Computed values

[PBEsol on HSE06 geometries] monoclinic zirconia (space group P2₁/c), defect pair of a substitutional nitrogen impurity at the oxygen site and a substitutional aluminum impurity at the zirconium site, charge -1, spin 1/2, on the O site with 3 Zr at a mean 2.09 Å, about C1 symmetry, nucleus: Zr with 6 O at 2.04 to 2.29 Å and 1 N at 2.20 Å, 2.2 Å from the atom with the most spin (remark: this charge is never the stable one; the isotropic part lacks core polarization): axial ⁹¹Zr hyperfine coupling b (A∥ = a + 2b) = -1.17 MHz
[r2SCAN+rVV10//rev-vdW-DF2] solid Cr(C12H20N)2 (C12H20N has SMILES CC(C)(C)c1ccc(C(C)(C)C)[n-]1), molecular crystal, space group P-421c, 4 formula units per primitive cell (remark: the same calculation in rev-vdW-DF2 missed its lab check on differences between like compounds): static sublimation energy (no vibrations) = 136.5 kJ/mol, sublimation enthalpy at 298 K (estimated as the static energy minus 2RT) = 131.6 kJ/mol